Calculated properties

Formula & Symmetry & Case & Theory & Remark & Conduction-band effective mass [m_0] & experiment \\
\hline
In2GaAlO6 & P-6m2 & +2.4% uniaxial strain along [0001], other dimensions held & optB88-vdW & - & 0.23 & - \\
Li$_2$FCl & P4/mmm & - & DFT (LDA) & - & 0.51 & - \\
PbTi$_2$SnO$_6$ & P4/mmm & at 3 GPa & PBE+U & doubtful & 0.71 & - \\
Mg$_4$PI$_5$ & P-62m & - & WC & - & 0.23 & - \\
ScSb$_3$Se$_2$Te$_4$ & R3m & - & PBE+D3(BJ) & - & 0.36 & - \\
α-NaS & P-62m & - & AM05 & - & 0.37 & - \\
Li2TeO3 & Cmm2 & - & PBE+D3(BJ) & doubtful & 0.80 & - \\
W$_2$Mo$_2$S$_3$Te$_5$ & Pm & - & r²SCAN+D3(BJ) & - & 0.66 & - \\
W$_3$MoSe$_8$ & Pmm2 & -3% strain applied along the [010] axis & PBE+D3(BJ) & doubtful & 0.73 & - \\
baddeleyite-type TiO$_2$ & - & (001)-plane biaxial strain: +1.6% & GLLB-SC & doubtful & 2.27 & unstrained TiO2 (anatase, I41/amd): electron mass = 1 m_e (approximate) \\
CdMnTe$_2$ & P3m1 & - & DFT-PBEsol & not the ground state & 1.01 & - \\
Na$_3$SbS$_4$ & I-43m & - & rSCAN & doubtful & 0.86 & - \\
GaBP$_2$ & R3m & - & WC & - & 0.32 & - \\
KBiHfTiO$_6$ & F-43m & - & DFT-PBEsol & doubtful & 0.28 & - \\
Cu$_8$O$_2$SeS & F-43m & - & rev-vdW-DF2 & - & 0.55 & - \\
CaSO$_4$ & F-43m & uniaxial strain ∥ [111]: +2%, transverse dimensions constant & DFT-PBE & - & 0.70 & - \\
trigonal Se & P3$_2$21 & (0001)-plane biaxial strain: +1.6% & PBE+D3(BJ) & - & 0.12 & - \\
NaAgCl$_2$ & P-3m1 & -2.25% biaxial (0001) strain at constant perpendicular cell length & DFT-PBE & - & 0.40 & - \\
ScInN$_2$ & R-3m & - & DFT (r2SCAN) & - & 0.72 & - \\
Y$_2$GaN$_3$ & I4/mmm & - & DFT-PBE & - & 0.25 & - \\
W$_4$Se$_7$S & Cm & -3% biaxial (001) strain at constant perpendicular cell length & PBE+D3(BJ) & doubtful & 0.40 & - \\
PbHfO$_2$S & P4/mmm & at 15 GPa & optB88-vdW & - & 0.16 & - \\
ScInGa2O6 & R3 & -1.5% biaxial strain in the (0001) plane & DFT (LDA) & - & 0.31 & - \\
WMoS$_4$ & Pmma & at 1 GPa & r²SCAN+rVV10 & - & 0.61 & - \\
Rb$_{2}$KCs$_{3}$Cl$_{3}$Br$_{3}$ & Cmm2, no. 35 & +3.6% biaxial (010) strain at constant perpendicular cell length & DFT (r2SCAN) & - & 0.37 & - \\
zinc-blende GaAs & F-43m & - & DFT-PBEsol & - & 0.02 & electron mass = 0.067 m_e (bulk) \\
Sb$_4$S$_3$Se$_3$ & P2$_1$/m & +1% biaxial (001) strain at constant perpendicular cell length & r²SCAN+D3(BJ) & - & 0.35 & - \\
LaScO$_3$ & P3m1 & - & SCAN & - & 1.03 & - \\
SnSi$_3$C$_4$ & P-43m & +1.6% strain applied along the [111] axis & GFN1-xTB (tight binding) & - & 0.52 & - \\
InGaAl2O6 & Cm & +4.5% biaxial strain in the (010) plane & DFT-PBEsol & - & 0.28 & - \\
zinc-blende AlAs & - & +1.5% strain applied along the [111] axis & DFT-PBEsol & - & 0.32 & unstrained AlAs (F-43m): electron mass = 0.34 m_e (300 K, density-of-states, per valley) \\
In3AlB2N6 & Cm & on the lattice of Ga3AlB2N6 & DFT-PBEsol & - & 0.39 & - \\